{"formula": "SbAlTe3", "sg": "P-1", "xc": "N12-SX", "theoretical electronic band gap [eV]": 0.4}